Within HSE06 on r²SCAN geometries, InP (space group F$\bar{4}$3m) (compression ∥ [110], all other σ$_{ij}$ = 0) (remark: not checked against measurements; a rough estimate, from a coarse k-mesh; in r2SCAN an instability sets in before the peak) is found to have a theoretical compressive strength estimated at the r2SCAN peak-stress strain of 26.0 GPa.